Within r2SCAN, D019 yttrium trialuminide (wavelength: 633, thickness: 10) is found to have a CIELAB b* of -3, a C* of 3, a planar-surface α<sub>s</sub> of 39 %, a visible light transmittance of a film 10 nm thick of 14 %, a width of the hyperbolic energy window of 0.00 eV and a reflectance contrast between polarisations at 633 nm of 2 points.

intermetallic HoNiCu<sub>4</sub> (P-6m2, no. 187) (wavelength: 555, thickness: 200) was studied in PBEsol, where its CIELAB b* equals 4, its C* equals 5, its planar-surface α<sub>s</sub> equals 31 %, its visible light transmittance of a film 200 nm thick equals 0.00 %, its width of the hyperbolic energy window equals 0.00 eV and its reflectance contrast between polarisations at 555 nm equals 5 points.

Within r2SCAN, DyCuSn (P63mc) (wavelength: 231, thickness: 10) is found to have a CIELAB b* of 8, a C* of 8, a planar-surface α<sub>s</sub> of 50 %, a visible light transmittance of a film 10 nm thick of 17 %, a width of the hyperbolic energy window of 0.08 eV and a reflectance contrast between polarisations at 231 nm of 4 points.

La6Rh3Pd (R3) (wavelength: 633, thickness: 10) was studied in r2SCAN, where its CIELAB b* equals 2, its C* equals 3, its planar-surface α<sub>s</sub> equals 41 %, its visible light transmittance of a film 10 nm thick equals 23 %, its width of the hyperbolic energy window equals 0.00 eV and its reflectance contrast between polarisations at 633 nm equals 1 points.

the titanium tantalum carbide TiTa<sub>3</sub>C<sub>4</sub> (Pm-3m, no. 221) (wavelength: 1240, thickness: 10) was studied in r2SCAN, where its CIELAB b* equals 13, its C* equals 15, its planar-surface α<sub>s</sub> equals 38 %, its visible light transmittance of a film 10 nm thick equals 49 %, its width of the hyperbolic energy window equals 0.00 eV and its reflectance contrast between polarisations at 1240 nm equals 0 points.

intermetallic Sc<sub>7</sub>Al<sub>3</sub> (Cmmm, no. 65) (wavelength: 800, thickness: 10) was studied in r2SCAN, where its CIELAB b* equals 10, its C* equals 10, its planar-surface α<sub>s</sub> equals 42 %, its visible light transmittance of a film 10 nm thick equals 34 %, its width of the hyperbolic energy window equals 0.00 eV and its reflectance contrast between polarisations at 800 nm equals 6 points.

the zirconium tantalum nitride ZrTa<sub>3</sub>N<sub>4</sub> (Pm-3m, no. 221) (wavelength: 633, thickness: 10) was studied in PBEsol, where its CIELAB b* equals 5, its C* equals 5, its planar-surface α<sub>s</sub> equals 9 %, its visible light transmittance of a film 10 nm thick equals 35 %, its width of the hyperbolic energy window equals 0.00 eV and its reflectance contrast between polarisations at 633 nm equals 0 points.

Within PBEsol, AlCTi<sub>2</sub> MAX phase (wavelength: 555, thickness: 200) is found to have a CIELAB b* of -3, a C* of 4, a planar-surface α<sub>s</sub> of 49 %, a visible light transmittance of a film 200 nm thick of 0.00 %, a width of the hyperbolic energy window of 0.00 eV and a reflectance contrast between polarisations at 555 nm of 3 points.

Within r2SCAN, alpha-WB (I41/amd) (wavelength: 633, thickness: 10) is found to have a CIELAB b* of 0.0, a C* of 2, a planar-surface α<sub>s</sub> of 34 %, a visible light transmittance of a film 10 nm thick of 14 %, a width of the hyperbolic energy window of 0.00 eV and a reflectance contrast between polarisations at 633 nm of 4 points.

Within r2SCAN, intermetallic Sc<sub>6</sub>Ni<sub>2</sub>Cd (Immm, no. 71) (wavelength: 210, thickness: 10) is found to have a CIELAB b* of 2, a C* of 3, a planar-surface α<sub>s</sub> of 43 %, a visible light transmittance of a film 10 nm thick of 31 %, a width of the hyperbolic energy window of 0.00 eV and a reflectance contrast between polarisations at 210 nm of 5 points.

intermetallic HfBe<sub>2</sub> (P6/mmm, no. 191) (wavelength: 555, thickness: 200) was studied in PBEsol, where its CIELAB b* equals 16, its C* equals 17, its planar-surface α<sub>s</sub> equals 42 %, its visible light transmittance of a film 200 nm thick equals 0.00 %, its width of the hyperbolic energy window equals 0.00 eV and its reflectance contrast between polarisations at 555 nm equals 12 points.

Within r2SCAN, KTa2Te4 (C2/m) (wavelength: 1550, thickness: 10) is found to have a CIELAB b* of -2, a C* of 2, a planar-surface α<sub>s</sub> of 66 %, a visible light transmittance of a film 10 nm thick of 54 %, a width of the hyperbolic energy window of 0.00 eV and a reflectance contrast between polarisations at 1550 nm of 49 points.

ScTi4N6 (Cmcm) (wavelength: 5000, thickness: 10) was studied in r2SCAN, where its CIELAB b* equals -8, its C* equals 8, its planar-surface α<sub>s</sub> equals 65 %, its visible light transmittance of a film 10 nm thick equals 56 %, its width of the hyperbolic energy window equals 0.36 eV and its reflectance contrast between polarisations at 5000 nm equals 50 points.

D023-Ga<sub>3</sub>Zr (wavelength: 1550, thickness: 10) was studied in r2SCAN, where its CIELAB b* equals -1, its C* equals 2, its planar-surface α<sub>s</sub> equals 42 %, its visible light transmittance of a film 10 nm thick equals 12 %, its width of the hyperbolic energy window equals 0.00 eV and its reflectance contrast between polarisations at 1550 nm equals 22 points.

hexagonal Pd2Ge (P-62m) (wavelength: 555, thickness: 200) was studied in PBEsol, where its CIELAB b* equals 6, its C* equals 7, its planar-surface α<sub>s</sub> equals 44 %, its visible light transmittance of a film 200 nm thick equals 0.00 %, its width of the hyperbolic energy window equals 0.00 eV and its reflectance contrast between polarisations at 555 nm equals 7 points.

the hafnium carbide Hf<sub>4</sub>C<sub>3</sub> (C2/m, no. 12) (wavelength: 633, thickness: 10) was studied in r2SCAN, where its CIELAB b* equals 2, its C* equals 2, its planar-surface α<sub>s</sub> equals 53 %, its visible light transmittance of a film 10 nm thick equals 35 %, its width of the hyperbolic energy window equals 0.00 eV and its reflectance contrast between polarisations at 633 nm equals 7 points.

Within PBEsol, intermetallic Sc<sub>7</sub>In<sub>3</sub> (Immm, no. 71) (wavelength: 633, thickness: 10) is found to have a CIELAB b* of 3, a C* of 5, a planar-surface α<sub>s</sub> of 46 %, a visible light transmittance of a film 10 nm thick of 36 %, a width of the hyperbolic energy window of 0.00 eV and a reflectance contrast between polarisations at 633 nm of 9 points.

Within PBEsol, epsilon-Fe2N-type tungsten semicarbide (wavelength: 633, thickness: 10) is found to have a CIELAB b* of 1, a C* of 1, a planar-surface α<sub>s</sub> of 39 %, a visible light transmittance of a film 10 nm thick of 21 %, a width of the hyperbolic energy window of 0.00 eV and a reflectance contrast between polarisations at 633 nm of 2 points.

Within r2SCAN, the yttrium indium oxide Y<sub>5</sub>In<sub>2</sub>O<sub>2</sub> (Imma, no. 74) (wavelength: 633, thickness: 10) is found to have a CIELAB b* of 3, a C* of 4, a planar-surface α<sub>s</sub> of 52 %, a visible light transmittance of a film 10 nm thick of 33 %, a width of the hyperbolic energy window of 0.00 eV and a reflectance contrast between polarisations at 633 nm of 5 points.

Within r2SCAN, intermetallic Li<sub>6</sub>Au<sub>3</sub>Tl (P2<sub>1</sub>/m, no. 11) (wavelength: 1240, thickness: 10) is found to have a CIELAB b* of 0.0, a C* of 1, a planar-surface α<sub>s</sub> of 26 %, a visible light transmittance of a film 10 nm thick of 25 %, a width of the hyperbolic energy window of 0.00 eV and a reflectance contrast between polarisations at 1240 nm of 9 points.

Within r2SCAN, La<sub>4</sub>STe<sub>3</sub> (R-3m, no. 166) (wavelength: 633, thickness: 10) is found to have a CIELAB b* of 6, a C* of 14, a planar-surface α<sub>s</sub> of 48 %, a visible light transmittance of a film 10 nm thick of 74 %, a width of the hyperbolic energy window of 0.00 eV and a reflectance contrast between polarisations at 633 nm of 7 points.

Within r2SCAN, intermetallic MoOs<sub>3</sub> (P6<sub>3</sub>/mmc, no. 194) (wavelength: 633, thickness: 10) is found to have a CIELAB b* of -5, a C* of 6, a planar-surface α<sub>s</sub> of 36 %, a visible light transmittance of a film 10 nm thick of 19 %, a width of the hyperbolic energy window of 0.00 eV and a reflectance contrast between polarisations at 633 nm of 9 points.

Within PBEsol, Mg3PtAl3Ge2 (P-62m) (wavelength: 532, thickness: 10) is found to have a CIELAB b* of -4, a C* of 7, a planar-surface α<sub>s</sub> of 40 %, a visible light transmittance of a film 10 nm thick of 13 %, a width of the hyperbolic energy window of 0.00 eV and a reflectance contrast between polarisations at 532 nm of 15 points.

intermetallic AuBe<sub>2</sub> (Fd-3m, no. 227) (wavelength: 633, thickness: 10) was studied in r2SCAN, where its CIELAB b* equals 3, its C* equals 6, its planar-surface α<sub>s</sub> equals 41 %, its visible light transmittance of a film 10 nm thick equals 38 %, its width of the hyperbolic energy window equals 0.00 eV and its reflectance contrast between polarisations at 633 nm equals 0 points.

Within r2SCAN, the plutonium ruthenium boride PuRuB<sub>4</sub> (Cmmm, no. 65) (wavelength: 633, thickness: 10) is found to have a CIELAB b* of 1, a C* of 2, a planar-surface α<sub>s</sub> of 49 %, a visible light transmittance of a film 10 nm thick of 26 %, a width of the hyperbolic energy window of 0.00 eV and a reflectance contrast between polarisations at 633 nm of 2 points.

Within PBEsol, Sr2Au3As (Fmmm) (wavelength: 1550, thickness: 10) is found to have a CIELAB b* of 10, a C* of 10, a planar-surface α<sub>s</sub> of 48 %, a visible light transmittance of a film 10 nm thick of 35 %, a width of the hyperbolic energy window of 0.00 eV and a reflectance contrast between polarisations at 1550 nm of 30 points.

intermetallic BaLaCu<sub>10</sub> (Pmmm, no. 47) (wavelength: 555, thickness: 200) was studied in PBEsol, where its CIELAB b* equals 0.0, its C* equals 3, its planar-surface α<sub>s</sub> equals 33 %, its visible light transmittance of a film 200 nm thick equals 0.00 %, its width of the hyperbolic energy window equals 0.00 eV and its reflectance contrast between polarisations at 555 nm equals 12 points.

the scandium oxide Sc<sub>4</sub>O (Cmce, no. 64) (wavelength: 633, thickness: 10) was studied in PBEsol, where its CIELAB b* equals 4, its C* equals 5, its planar-surface α<sub>s</sub> equals 48 %, its visible light transmittance of a film 10 nm thick equals 36 %, its width of the hyperbolic energy window equals 0.00 eV and its reflectance contrast between polarisations at 633 nm equals 2 points.

intermetallic Hf<sub>2</sub>NbMn<sub>3</sub> (P2<sub>1</sub>/m, no. 11) (wavelength: 633, thickness: 10) was studied in r2SCAN, where its CIELAB b* equals -1, its C* equals 1, its planar-surface α<sub>s</sub> equals 42 %, its visible light transmittance of a film 10 nm thick equals 17 %, its width of the hyperbolic energy window equals 0.00 eV and its reflectance contrast between polarisations at 633 nm equals 3 points.

intermetallic Y<sub>2</sub>Co<sub>2</sub>Zn (Immm, no. 71) (wavelength: 555, thickness: 200) was studied in PBEsol, where its CIELAB b* equals -1, its C* equals 2, its planar-surface α<sub>s</sub> equals 40 %, its visible light transmittance of a film 200 nm thick equals 0.00 %, its width of the hyperbolic energy window equals 0.00 eV and its reflectance contrast between polarisations at 555 nm equals 11 points.

pyrite-type gold diantimonide (wavelength: 633, thickness: 10) was studied in r2SCAN, where its CIELAB b* equals -2, its C* equals 3, its planar-surface α<sub>s</sub> equals 36 %, its visible light transmittance of a film 10 nm thick equals 14 %, its width of the hyperbolic energy window equals 0.00 eV and its reflectance contrast between polarisations at 633 nm equals 0 points.

orthorhombic Tm-123 (wavelength: 555, thickness: 200) was studied in PBEsol, where its CIELAB b* equals 3, its C* equals 5, its planar-surface α<sub>s</sub> equals 63 %, its visible light transmittance of a film 200 nm thick equals 0.00 %, its width of the hyperbolic energy window equals 0.49 eV and its reflectance contrast between polarisations at 555 nm equals 26 points.